C2H4* dissociation to CH2CH* + H* at the (100) surface of rhodium by RPBE//rev-vdW-DF2 (remark: not checked against measurements) -> surface reaction energy ΔE, each adsorbate in its own cell 0.02 eV
step from cyclo[C(CHO)CHCHCHCH]* and O* (initial state) to cyclo[C(CO)CHCHCHCH]* and OH* (final state) on the Ir(100) facet by r²SCAN+rVV10//rev-vdW-DF2 (remark: not checked against measurements) -> surface reaction energy ΔE, each adsorbate in its own cell -0.21 eV
surface reaction CHCHCHC_ads → CCHCHC_ads + H_ads on RuAl(110), Al/Ru termination by RPBE//rev-vdW-DF2 (remark: not checked against measurements) -> surface reaction energy ΔE, each adsorbate in its own cell -0.35 eV